First-principles data

| formula | system | theory | remark | stretched Ru-C bond length in the TS geometry (bond breaking) [Å] | absolute value of the transition-state imaginary frequency, frozen slab [1/cm] | transition-state net Bader charge of the adsorbate [e] | ZPE correction to the forward barrier [eV] |
|---|---|---|---|---|---|---|---|
| reaction Ru(EtCp)(dmpd)* → Ru(dmpd)* + (EtCp)* on Ru(0001) precovered with 5.0 O per nm² | 1.59 nm² cell, dmpd: 2,4-dimethylpentadienyl | rev-vdW-DF2 | the saddle is mainly another motion than the bond's breaking | 2.23 | 92 | 0.31 | -0.08 |